Computed values

P transport along the (11-23)/[1-100] symmetric tilt grain boundary in hexagonal close-packed Ru / DFT (PBEsol) (remark: the same calculation in r2SCAN missed its lab check) / Em(P_Ru–V_Ru) along [1-100]: 1.51 eV / Em(P_Ru–V_Ru) along [11-2-2]: 1.71 eV / energy barrier for P interstitial or interstitialcy migration along [1-100]: 0.98 eV / energy barrier for P interstitial or interstitialcy migration along [11-2-2]: 1.96 eV
monoclinic zirconium oxide, O-Si pair (O_i–Si_Zr), charge +1, spin 1/2, about C1 symmetry, nucleus: O with 1 O at 1.32 Å and 2 Zr at 2.24 to 2.55 Å, 1.32 Å from the atom with the most spin / r2SCAN on HSE06 geometries / ¹⁷O quadrupole coupling constant: -15.0 MHz / local spin population from Voronoi analysis: 0.332 electrons